| Formula | Space group | System | Functional | Result |
|---|---|---|---|---|
| Pt6Al3Ge2Si | P21 | (100) surface, slab: large | the study of adsorption in BEEF-vdW (on RPBE's structures) | BEEF-vdW error estimate for E_ads(H) 0.07 eV; BEEF-vdW uncertainty in the adsorption energy of CO 0.13 eV; BEEF-vdW error estimate for the adsorption energy of H relative to that of CO 0.12 eV |
| BaZn7Sc16O32 | P-43m | - | r²SCANh | volume per atom 12 Å^3/atom |
| orthorhombic ordered Ge0.875Si0.125O2 | Pmmm, no. 47 | - | DFT (r2SCAN) | net magnetic moment μ 0.0 μB per atom |
| cubic TiCa6O8 | Fm-3m, no. 225 | - | hybrid DFT (HSE06) | formation enthalpy -3.1 eV per atom |